Simulation summary

When the gas-phase reaction HfCl2(NMe2)2 → HfCl(NMe2)2 + Cl is calculated with a collision-limit estimate on CCSD(T)//PBE0-D3(BJ) (remark: not checked against measurements), the log10 of the upper limit to the high-pressure-limit rate constant (s⁻¹) at 200 °C is -41.2, the log10 of the upper limit to the high-pressure-limit rate constant (s⁻¹) at 300 °C is -31.1 and the log10 of the upper limit to the high-pressure-limit rate constant (s⁻¹) at 400 °C is -24.0.

We ran a collision-limit estimate on r2SCAN-D4//PBE0-D3(BJ) on the gas-phase reaction Hf(NHEt)(NMe2)3 → Hf(NMe2)3 + NHEt (remark: not checked against measurements) and found that its log10 of the upper limit to the high-pressure-limit rate constant (s⁻¹) at 200 °C is -23.7, its log10 of the upper limit to the high-pressure-limit rate constant (s⁻¹) at 300 °C is -16.1 and its log10 of the upper limit to the high-pressure-limit rate constant (s⁻¹) at 400 °C is -10.9.

We ran a collision-limit estimate on ωB97M(2)//PBE0-D3(BJ) on the gas-phase reaction HfF4(PMe3) → HfF4 + PMe3 (remark: not checked against measurements) and found that its log10 of the upper limit to the high-pressure-limit rate constant (s⁻¹) at 200 °C is 7.8, its log10 of the upper limit to the high-pressure-limit rate constant (s⁻¹) at 300 °C is 9.5 and its log10 of the upper limit to the high-pressure-limit rate constant (s⁻¹) at 400 °C is 10.7.

When the gas-phase reaction AlF3(thf) → AlF3 + THF (thf: tetrahydrofuran) is calculated with a collision-limit estimate on PBE0-D3(BJ) (remark: not checked against measurements), the log10 of the upper limit to the high-pressure-limit rate constant (s⁻¹) at 200 °C is 0.4, the log10 of the upper limit to the high-pressure-limit rate constant (s⁻¹) at 300 °C is 3.4 and the log10 of the upper limit to the high-pressure-limit rate constant (s⁻¹) at 400 °C is 5.5.

We ran a collision-limit estimate on r2SCAN-D4//PBE0-D3(BJ) on the gas-phase reaction Bi(NHtBu)3 → Bi(NHtBu)2 + NHtBu (remark: not checked against measurements) and found that its log10 of the upper limit to the high-pressure-limit rate constant (s⁻¹) at 200 °C is -1.5, its log10 of the upper limit to the high-pressure-limit rate constant (s⁻¹) at 300 °C is 2.5 and its log10 of the upper limit to the high-pressure-limit rate constant (s⁻¹) at 400 °C is 5.2.

We ran a collision-limit estimate on ωB97M(2)//PBE0-D3(BJ) on the gas-phase reaction Sc(triaz)3 → Sc(triaz)2 + triaz (triaz: 1,3-diisopropyltriazenido) (remark: not checked against measurements; the functionals disagree widely) and found that its log10 of the upper limit to the high-pressure-limit rate constant (s⁻¹) at 200 °C is -28.1, its log10 of the upper limit to the high-pressure-limit rate constant (s⁻¹) at 300 °C is -18.9 and its log10 of the upper limit to the high-pressure-limit rate constant (s⁻¹) at 400 °C is -12.5.

When the gas-phase reaction Si(NMe2)3(NC4H8) → Si(NMe2)3 + NC4H8 (NC4H8: pyrrolidino) is calculated with a collision-limit estimate on CCSD(T)//PBE0-D3(BJ) (remark: not checked against measurements), the log10 of the upper limit to the high-pressure-limit rate constant (s⁻¹) at 200 °C is -24.6, the log10 of the upper limit to the high-pressure-limit rate constant (s⁻¹) at 300 °C is -16.6 and the log10 of the upper limit to the high-pressure-limit rate constant (s⁻¹) at 400 °C is -11.0.

When the gas-phase reaction [ZnMe(NEt2)]2 → 2 ZnMe(NEt2) is calculated with a collision-limit estimate on r2SCAN-D4//PBE0-D3(BJ) (remark: not checked against measurements), the log10 of the upper limit to the high-pressure-limit rate constant (s⁻¹) at 200 °C is 7.4, the log10 of the upper limit to the high-pressure-limit rate constant (s⁻¹) at 300 °C is 9.5 and the log10 of the upper limit to the high-pressure-limit rate constant (s⁻¹) at 400 °C is 11.0.

When the gas-phase reaction IrI → Ir + I is calculated with a collision-limit estimate on CCSD(T)//PBE0-D3(BJ) (remark: not checked against measurements; spin-orbit coupling is treated only roughly), the log10 of the upper limit to the high-pressure-limit rate constant (s⁻¹) at 200 °C is -11.3, the log10 of the upper limit to the high-pressure-limit rate constant (s⁻¹) at 300 °C is -6.7 and the log10 of the upper limit to the high-pressure-limit rate constant (s⁻¹) at 400 °C is -3.5.

When the gas-phase reaction ScCp2(iPr) → ScCp2 + iPr is calculated with a collision-limit estimate on PBE0-D3(BJ) (remark: not checked against measurements), the log10 of the upper limit to the high-pressure-limit rate constant (s⁻¹) at 200 °C is -2.4, the log10 of the upper limit to the high-pressure-limit rate constant (s⁻¹) at 300 °C is 1.5 and the log10 of the upper limit to the high-pressure-limit rate constant (s⁻¹) at 400 °C is 4.3.

We ran a collision-limit estimate on r2SCAN-D4//PBE0-D3(BJ) on the gas-phase reaction TaCl(NH2)4 → TaCl(NH2)3 + NH2 (remark: not checked against measurements) and found that its log10 of the upper limit to the high-pressure-limit rate constant (s⁻¹) at 200 °C is -19.7, its log10 of the upper limit to the high-pressure-limit rate constant (s⁻¹) at 300 °C is -12.9 and its log10 of the upper limit to the high-pressure-limit rate constant (s⁻¹) at 400 °C is -8.2.

We ran a collision-limit estimate on ωB97M-V//PBE0-D3(BJ) on the gas-phase reaction HfCl4(thf) → HfCl4 + THF (thf: tetrahydrofuran) (remark: not checked against measurements) and found that its log10 of the upper limit to the high-pressure-limit rate constant (s⁻¹) at 200 °C is 7.8, its log10 of the upper limit to the high-pressure-limit rate constant (s⁻¹) at 300 °C is 9.5 and its log10 of the upper limit to the high-pressure-limit rate constant (s⁻¹) at 400 °C is 10.8.

We ran a collision-limit estimate on CCSD(T)//PBE0-D3(BJ) on the gas-phase reaction ReBr(CO)5 → ReBr(CO)4 + CO (remark: not checked against measurements) and found that its log10 of the upper limit to the high-pressure-limit rate constant (s⁻¹) at 200 °C is 4.6, its log10 of the upper limit to the high-pressure-limit rate constant (s⁻¹) at 300 °C is 7.0 and its log10 of the upper limit to the high-pressure-limit rate constant (s⁻¹) at 400 °C is 8.7.

We ran a collision-limit estimate on r2SCAN-D4//PBE0-D3(BJ) on the gas-phase reaction GeCl(NMe2)3 → GeCl(NMe2)2 + NMe2 (remark: not checked against measurements) and found that its log10 of the upper limit to the high-pressure-limit rate constant (s⁻¹) at 200 °C is -8.0, its log10 of the upper limit to the high-pressure-limit rate constant (s⁻¹) at 300 °C is -3.1 and its log10 of the upper limit to the high-pressure-limit rate constant (s⁻¹) at 400 °C is 0.4.

When the gas-phase reaction B(tBu)3 → B(tBu)2 + tBu is calculated with a collision-limit estimate on CCSD(T)//PBE0-D3(BJ) (remark: not checked against measurements), the log10 of the upper limit to the high-pressure-limit rate constant (s⁻¹) at 200 °C is -12.9, the log10 of the upper limit to the high-pressure-limit rate constant (s⁻¹) at 300 °C is -6.8 and the log10 of the upper limit to the high-pressure-limit rate constant (s⁻¹) at 400 °C is -2.5.

We ran a collision-limit estimate on ωB97M-V//PBE0-D3(BJ) on the gas-phase reaction Ti(vinyl)4 → Ti(vinyl)3 + vinyl (remark: not checked against measurements) and found that its log10 of the upper limit to the high-pressure-limit rate constant (s⁻¹) at 200 °C is -8.9, its log10 of the upper limit to the high-pressure-limit rate constant (s⁻¹) at 300 °C is -4.1 and its log10 of the upper limit to the high-pressure-limit rate constant (s⁻¹) at 400 °C is -0.7.